Simulation summary

crystal, space group, system, functional, remark, result, experimental value
Cu3Cd2Ga, R-3m, -, r2SCAN meta-GGA, -, bulk modulus 113 GPa, -
(1 1 2)-oriented ScPt5Si surface, P4/mmm, -, DFT (PBEsol), -, surface energy 2.0 J/m2, -
ScMo3, P3m1, -, r2SCAN meta-GGA, -, net magnetic moment 0.0 μB/atom, -
MgMnGa2N4, Pmn21, (010) surface, r2SCAN meta-GGA, -, surface energy 1.5 J/m2, -
HfSiAs, P4/nmm, compare: mixture, BEEF-vdW, -, formation energy in BEEF-vdW -0.637 eV per atom; spread of the formation energy over BEEF-vdW's ensemble 0.142 eV per atom; spread of the energy above the mixture of its competing phases 108 meV per atom; share of the ensemble in which it lies below the mixture of its competing phases 60 %, -
NaY2Al3Hf2O12, I4_1/acd, -, r2SCAN meta-GGA, -, shear modulus 83 GPa; Young's modulus 210 GPa, -
Hg2CdS3, Cc, -, G0W0@r2SCAN (with r2SCAN's spin-orbit coupling added), -, theoretical least direct gap by G0W0 with spin-orbit coupling 0.80 eV; theoretical excess of the least direct gap over the band gap by G0W0 with spin-orbit coupling 0.00 eV, -
ErNi4Ir, P6/mmm, -, r2SCAN meta-GGA, -, volume 14 Å³/atom, -
AgAu2In3O6, C2/m, -, QSGW with the vertex, -, band gap by QSGW with the vertex 2.13 eV; least direct gap by QSGW with the vertex 2.13 eV, -
(0 0 1)-oriented Cr3Ir2Au2 surface, P4/mmm, -, r2SCAN meta-GGA, -, surface energy 0.9 J/m2, -
(1 1 2)-oriented GdIn12Al3F24 surface, Fmmm, -, r2SCAN meta-GGA, perhaps lowered by a distortion, surface energy 0.0 J/m2, -
Ba3In6Al6Si6O32F2, P-1, -, HSE06 hybrid DFT, -, theoretical least direct gap 3.90 eV; theoretical band gap with spin-orbit coupling 3.89 eV, -
LiRhCdSn, F-43m, -, r2SCAN meta-GGA, -, volume 17 Å³/atom, -
Al2TeO6, P321, -, HSE06 hybrid DFT, -, theoretical band gap 5.3 eV, -
Ti5O(AsO4)6, R-3, "neutral O vacancy, O-rich", HSE06 hybrid DFT, -, formation energy 1.9 eV, -
ordered Hf0.5Ti0.5Al, I4/mmm, -, r2SCAN meta-GGA, -, shear modulus 73 GPa; Young's modulus 181 GPa, -
GdGaO3, Pnma, -, "HSE06, on the structure from r2SCAN, of the electrons alone, at long wavelengths", -, birefringence 0.027; refractive index 2.043, -
Ta3SiN, Cmcm, -, r2SCAN meta-GGA, -, bulk modulus 266 GPa, -
PbO2, Pbca, -, r2SCAN meta-GGA, without spin-orbit coupling, theoretical band gap 0.1 eV, "PbO2 (β, P42/mnm): optical gap = 1.7 eV"
Ba2Ru2Cu4As5, I4/mmm, -, r2SCAN meta-GGA, -, net magnetic moment 0.0 μB/atom, -
Ba2BiAlO6, Fm-3m, (110) surface, r2SCAN+rVV10, -, surface energy 1.3 J/m2, -
Ga7P7H3Cl3, Pmn2_1, -, G0W0@r2SCAN, -, theoretical band gap by G0W0 2.95 eV, -
K2Ba5Nb8O26, C2/m, temperature: 1600, "PET-MAD, by heating in classical dynamics", -, temperature of its mean structure's first change of symmetry in dynamics under a universal potential 350 K, -
(2 2 1)-oriented TiTa2 surface, P4_2/mnm, -, r2SCAN meta-GGA, -, surface energy 2.5 J/m2, -
Li2HgAl2S5, C2, -, HSE06 hybrid DFT, -, theoretical least direct gap 3.39 eV, -
Ca2Hf3N5, R-3m, -, r2SCAN+rVV10, -, net magnetic moment 0.0 μB/atom, -
InGa3O6, Cm, -, "derived from the study of a defect (r2SCAN, against HSE06's band edges), and from the study of self-trapping (r2SCAN, with the carrier's self-interaction removed)", -, cost of replacing a hole by a proton -1.69 eV, -
ReOsGaSi2, I4mm, -, r2SCAN meta-GGA, -, formation energy -0.3 eV/atom, -
In6IrO12, R-3, -, r2SCAN+rVV10, -, density 7.73 g/cm³; energy above competing phases 17 meV/atom; cohesive energy 4.68 eV/atom, -
Ni40IrTe32, Pm, -, r2SCAN meta-GGA, -, shear modulus 31 GPa; Young's modulus 78 GPa, -
Mg16Ge10Si6AsN31, P1, -, r2SCAN meta-GGA, -, bulk modulus 164 GPa, -
Ba3In2O5Cl2, I4/mmm, -, r2SCAN+rVV10, -, density 5.88 g/cm³; energy above competing phases -8 meV/atom; cohesive energy 5.00 eV/atom, -